Compound	Space group	Case	Method	Remark	Result	experiment
ZrNi6P4	P-6m2	-	DFT-PBEsol	-	elastic constant C33 315.7 GPa; elastic constant C44 65.03 GPa; Poisson's ratio (Hill average) 0.351; longitudinal speed of sound in a polycrystal 6.389 km/s; transverse speed of sound in a polycrystal 3.063 km/s; elastic Debye temperature 451.9 K	-
tetragonal Sb3O4Br	P4/mmm	-	PBEsol+D3	-	elastic constant C33 99.21 GPa; elastic constant C44 38.91 GPa; Poisson's ratio (Hill average) 0.273; longitudinal speed of sound in a polycrystal 4.696 km/s; transverse speed of sound in a polycrystal 2.624 km/s; elastic Debye temperature 344.4 K	-
tetragonal PdRu2Hf3	P4/mmm	-	DFT-PBEsol	-	elastic constant C33 230.5 GPa; elastic constant C44 73.95 GPa; Poisson's ratio (Hill average) 0.340; longitudinal speed of sound in a polycrystal 4.527 km/s; transverse speed of sound in a polycrystal 2.228 km/s; elastic Debye temperature 289.9 K	-
rhombohedral SnInAu2Sb2	R3m	-	DFT-HSE06	-	elastic constant C33 81.11 GPa; elastic constant C44 9.60 GPa; Poisson's ratio (Hill average) 0.453; longitudinal speed of sound in a polycrystal 2.978 km/s; transverse speed of sound in a polycrystal 0.871 km/s; elastic Debye temperature 100.5 K	-
tetragonal Bi2PbZn	I-42d	-	HISS	-	elastic constant C33 57.49 GPa; elastic constant C44 24.73 GPa; Poisson's ratio (Hill average) 0.298; longitudinal speed of sound in a polycrystal 2.815 km/s; transverse speed of sound in a polycrystal 1.510 km/s; elastic Debye temperature 152.9 K	-
tetragonal silver tetrachlorogallate	I-4	-	DFT-PBEsol	-	elastic constant C33 11.71 GPa; elastic constant C44 4.83 GPa; Poisson's ratio (Hill average) 0.285; longitudinal speed of sound in a polycrystal 1.784 km/s; transverse speed of sound in a polycrystal 0.978 km/s; elastic Debye temperature 106.6 K	-
trigonal CoBaSiO6	P312	-	DFT-HSE06	not the ground state	elastic constant C33 160.8 GPa; elastic constant C44 39.16 GPa; largest spin moment on one atom 1.912 μB; Poisson's ratio (Hill average) 0.341; longitudinal speed of sound in a polycrystal 6.074 km/s; transverse speed of sound in a polycrystal 2.983 km/s	-
Mg3Y4Al	P4/mmm	-	DFT-PBEsol	-	elastic constant C33 60.25 GPa; elastic constant C44 53.10 GPa; Poisson's ratio (Hill average) 0.268; longitudinal speed of sound in a polycrystal 4.772 km/s; transverse speed of sound in a polycrystal 2.687 km/s; elastic Debye temperature 302.3 K	-
tetragonal Na2RbKSe2	P4mm	-	DFT-PBEsol	-	elastic constant C33 34.02 GPa; elastic constant C44 10.20 GPa; Poisson's ratio (Hill average) 0.275; longitudinal speed of sound in a polycrystal 3.443 km/s; transverse speed of sound in a polycrystal 1.918 km/s; elastic Debye temperature 205.8 K	-
trigonal Ga2Pd2YBa	P-3m1	-	DFT-HSE06	-	elastic constant C33 64.98 GPa; elastic constant C44 5.15 GPa; Poisson's ratio (Hill average) 0.410; longitudinal speed of sound in a polycrystal 3.359 km/s; transverse speed of sound in a polycrystal 1.310 km/s; elastic Debye temperature 153.9 K	-
tetragonal Al4Ga2PdLa	P4/mmm	-	DFT-PBEsol	-	elastic constant C33 160.7 GPa; elastic constant C44 62.30 GPa; Poisson's ratio (Hill average) 0.263; longitudinal speed of sound in a polycrystal 5.513 km/s; transverse speed of sound in a polycrystal 3.128 km/s; elastic Debye temperature 391.1 K	-
rhombohedral Al4CoRu2	R-3m	-	DFT-PBEsol	-	elastic constant C33 275.6 GPa; elastic constant C44 51.18 GPa; Poisson's ratio (Hill average) 0.327; longitudinal speed of sound in a polycrystal 6.389 km/s; transverse speed of sound in a polycrystal 3.241 km/s; elastic Debye temperature 448.3 K	-
tetragonal PtSrTe	I41md	-	DFT-PBEsol	-	elastic constant C33 150.8 GPa; elastic constant C44 14.97 GPa; Poisson's ratio (Hill average) 0.361; longitudinal speed of sound in a polycrystal 3.430 km/s; transverse speed of sound in a polycrystal 1.598 km/s; elastic Debye temperature 180.4 K	-
hexagonal HfTi2C	P63/mmc	-	DFT-PBEsol	-	elastic constant C33 224.2 GPa; elastic constant C44 49.86 GPa; Poisson's ratio (Hill average) 0.287; longitudinal speed of sound in a polycrystal 5.383 km/s; transverse speed of sound in a polycrystal 2.943 km/s; elastic Debye temperature 397.1 K	-
rhombohedral PtNi3Sc2	R-3m	-	DFT-PBEsol	-	elastic constant C33 294.4 GPa; elastic constant C44 76.32 GPa; Poisson's ratio (Hill average) 0.303; longitudinal speed of sound in a polycrystal 5.518 km/s; transverse speed of sound in a polycrystal 2.931 km/s; elastic Debye temperature 403.4 K	-
tetragonal Ba4SbSe2Br	I4/mmm	-	optB88-vdW	-	elastic constant C33 71.41 GPa; elastic constant C44 12.68 GPa; Poisson's ratio (Hill average) 0.244; longitudinal speed of sound in a polycrystal 3.470 km/s; transverse speed of sound in a polycrystal 2.020 km/s; elastic Debye temperature 195.3 K	-
tetragonal AuCaSrBa2	P4/mmm	-	DFT-PBEsol	-	elastic constant C33 34.86 GPa; elastic constant C44 9.45 GPa; Drude plasma energy (mean over directions) 2.436 eV; Drude plasma energy (in the basal plane) 2.424 eV; Drude plasma energy (along c) 2.460 eV; resistivity times mean free path, ρλ (mean over directions) 33.79 10⁻¹⁶ Ω m²	-
trigonal K3HF2	P-3m1	-	DFT (LDA)	-	elastic constant C33 49.14 GPa; elastic constant C44 23.24 GPa; Poisson's ratio (Hill average) 0.268; longitudinal speed of sound in a polycrystal 4.839 km/s; transverse speed of sound in a polycrystal 2.724 km/s; elastic Debye temperature 343.9 K	-
hexagonal LiNa2Sb	P63/mmc	-	vdW-DF-cx	-	elastic constant C33 48.01 GPa; elastic constant C44 13.08 GPa; Poisson's ratio (Hill average) 0.187; longitudinal speed of sound in a polycrystal 4.033 km/s; transverse speed of sound in a polycrystal 2.503 km/s; elastic Debye temperature 276.3 K	-
tetragonal NiPtHfSi2	I-4m2	-	GAM	-	elastic constant C33 361.3 GPa; elastic constant C44 119.7 GPa; Poisson's ratio (Hill average) 0.329	-
AuSbF6	R-3	-	DFT-HSE06	-	elastic constant C33 10.01 GPa; elastic constant C44 1.23 GPa; Poisson's ratio (Hill average) 0.384; longitudinal speed of sound in a polycrystal 1.066 km/s; transverse speed of sound in a polycrystal 0.463 km/s; elastic Debye temperature 58.01 K	-
tetragonal RhZrHf2	P4/mmm	-	DFT-r2SCAN	-	elastic constant C33 173.8 GPa; elastic constant C44 68.70 GPa; Poisson's ratio (Hill average) 0.322; longitudinal speed of sound in a polycrystal 4.175 km/s; transverse speed of sound in a polycrystal 2.140 km/s; elastic Debye temperature 264.4 K	-
tetragonal zirconium dioxide	-	at p = 10 GPa	DFT-r2SCAN	-	elastic constant C33 401.9 GPa; elastic constant C44 57.79 GPa; Poisson's ratio (Hill average) 0.315; longitudinal speed of sound in a polycrystal 7.742 km/s; transverse speed of sound in a polycrystal 4.027 km/s; elastic Debye temperature 607.3 K	ZrO2 (P42/nmc) at ambient pressure: Poisson's ratio = 0.31 (298 K, partially stabilised with 3 mol% Y2O3); ZrO2 (phase not stated) at ambient pressure: longitudinal speed of sound = 7020 m/s (ceramic, sample density 5.70 g/cm3), transverse speed of sound = 3660 m/s (ceramic, sample density 5.70 g/cm3)
rhombohedral Cu5Ir	R32	-	DFT-PBEsol	-	elastic constant C33 328.4 GPa; elastic constant C44 48.35 GPa; Drude plasma energy (mean over directions) 4.066 eV; Drude plasma energy (in the basal plane) 4.280 eV; Drude plasma energy (along c) 3.602 eV; resistivity times mean free path, ρλ (mean over directions) 13.26 10⁻¹⁶ Ω m²	-